Computed values

formula	symmetry	functional	result
TaMnN	No. 129	r2SCAN meta-GGA	mass per unit volume 11.93 g/cm^3; energy above the lowest-energy combination of other phases 130 meV per atom; atomization energy per atom 6.07 eV/atom; density of states at the Fermi energy 0.47 per eV per atom
Fe5NiAl4	R3m	r2SCAN meta-GGA	mass per unit volume 6.11 g/cm^3; energy above the lowest-energy combination of other phases 92 meV per atom; atomization energy per atom 4.47 eV/atom; density of states at the Fermi energy 0.58 per eV per atom
VHf6Mg6NaB28	No. 175	r2SCAN meta-GGA	mass per unit volume 6.45 g/cm^3; atomization energy per atom 5.96 eV/atom; density of states at the Fermi energy 0.121 per eV per atom
AcLu2S4	No. 63	r2SCAN meta-GGA	mass per unit volume 7.08 g/cm^3; energy above the lowest-energy combination of other phases 9 meV per atom; atomization energy per atom 5.77 eV/atom; density of states at the Fermi energy 0.26 per eV per atom